When Zn(C2H5)2 adsorbed on F-precovered Mo(110) with 10.7 F atoms per nm² (simulation cell of 1.12 nm² in the surface plane) is calculated with r2SCAN+rVV10//rev-vdW-DF2 (remark: the same calculation in rev-vdW-DF2 missed its lab check on clean surfaces; the layer rearranges into a higher form than its reference, and a lower one may exist; an adsorbed state may be short-lived; the layer has a lower arrangement that the search missed), the E_ads (negative if bound) is -1.75 eV. We ran ωB97M-V//r2SCAN+rVV10 on HfCp2Me2 adsorbed on amorphous SiO2 with 4.1 OH per nm² (0.69 intact molecules per nm²) (remark: the same calculation in r2SCAN+rVV10 missed its lab check; one small patch, and a learned potential made the glass; the surface is metastable, as it has a lower form) and found that its adsorption energy E_ads (negative = exothermic) is -1.26 eV. When CH3CH2OH adsorbed on Rh(111) is calculated with r2SCAN+rVV10//rev-vdW-DF2 (remark: the same calculation in rev-vdW-DF2 missed its lab check; the slab's lower magnetic state isn't used), the E_ads (negative if bound) is -0.95 eV and the formation energy referenced to gas-phase CH4, H2O and H2 is 0.89 eV. When HF adsorbed on GaN(0001), with OH on three in four of the top Ga atoms and H2O on the rest (coverage 0.95 per nm², intact) is calculated with rev-vdW-DF2//r2SCAN+rVV10 (remark: not checked against measurements; the slab has an unscreened polarization field; the surface is metastable, as it has a lower form), the adsorption energy E_ads (negative = exothermic) is -0.90 eV.